crystal	system	method	remark	result
zinc-blende BN	Br on the N site, dopant-favourable growth limit, (Δμ_Br, Δμ_N) = (-1.08, -2.63) eV with respect to the elements	r²SCAN with HSE06 band edges	not converged with the cell's size; the defect may not keep this charge in a larger cell; not checked against measurements	formation energy E_f of the defect with charge -2 for a Fermi level at the top of the valence band 26.64 eV
β-Ga2O3(010) with no adsorbed species	gain peak (mostly the antisymmetric deformation of CH3 bonded to Si; the higher in wavenumber of 2 such) in the infrared difference spectrum (after less before, reacting groups only, field normal to the surface, 20 cm-1 line width) of the step SiMe3(NMe2) → SiMe3* + NMe2*, 1.4 nm² supercell	r²SCAN+rVV10	such values missed their lab check in r2SCAN+rVV10; the product may have lower forms	harmonic wavenumber 1467 cm-1
gaseous Rh(dmae)2	name: bis(2-dimethylaminoethoxo)rhodium	binary-encounter-Bethe (BEB) theory on G0W0 levels//ωB97X-D3(BJ)	not checked against measurements	total cross section for ionization by electron impact at 50 eV 38.8 Å²; total cross section for ionization by electron impact at 70 eV 41.1 Å²; total cross section for ionization by electron impact at 100 eV 40.2 Å²; total cross section for ionization by electron impact at 200 eV 32.3 Å²; total cross section for ionization by electron impact at 500 eV 19.1 Å²; total cross section for ionization by electron impact at 1000 eV 11.7 Å²
amorphous gallium zinc oxide with an atomic Ga:Zn ratio of 2:1	O atom (bonded to 1 Ga and 3 Zn at 1.90 to 2.03 Å), undefected host, quenched structure no. 5	LAK on r²SCAN geometries	such values missed their lab check; a learned potential made the glass	NQCC C_Q for ¹⁷O 1.25 MHz
the reaction HCOOH* + Cl* → HCOO* + HCl* on Ru(0001) precovered with 5.9 Cl per nm²	1.02 nm² cell	rev-vdW-DF2	the saddle is mainly another motion than the bond's breaking	d_TS(O-H), breaking bond 1.67 Å; length of the forming H-Cl bond in the transition state 1.33 Å; absolute value of the transition-state imaginary frequency, frozen slab 24 cm-1; total net Bader charge of the adsorbed species in the TS geometry -0.58 e; ZPE correction to the forward barrier -0.08 eV
isolated Pt atom adsorbed on graphene at +3% biaxial strain	-	r²SCAN+rVV10	this method missed its lab check on metal adatoms	adatom adsorption energy, E_ads = E(slab+atom) − E(slab) − E(atom) -1.974 eV
•Si≡SiO2 dangling-bond center close to the interface between SiO2 and (110)-oriented Si0.75Ge0.25 biaxially strained to Si	1.4 Å into the amorphous SiO2 from interface 1, total charge -1, reaction: Si-H → H in one of that atom's back bonds	r2SCAN	one path at one site in one model; the bonds that change differ from those named; an end point may not be fully relaxed; the reactants have a lower arrangement; the same calculation in HSE06 missed its lab check	E_a (forward) 0.23 eV
encounter complex in the gas-phase protolytic reaction of HfF4 with PH3 yielding Hf(PH2)F3 and HF	spin multiplicity 1	ωB97X-D3(BJ)	-	Hf–F distance (bond broken in the reaction) 1.92 Å; Mayer bond order of the Hf–F bond broken in the reaction 0.93; H–P distance (bond broken in the reaction) 1.41 Å; Mayer bond order of the H–P bond broken in the reaction 0.97; r_Hf–P (bond formed during the reaction) 2.87 Å; Mayer bond index of the Hf-P bond that the reaction creates 0.32